Calculated properties

non-crystalline InGaZnO₄, O atom (bonded to 1 In and 2 Ga at 1.89 to 2.20 Å), pristine, quenched model 1 by LAK on r2SCAN geometries (remark: such values missed their lab check; a learned potential made the glass) -> nuclear quadrupole coupling constant C_Q of ¹⁷O 4.65 MHz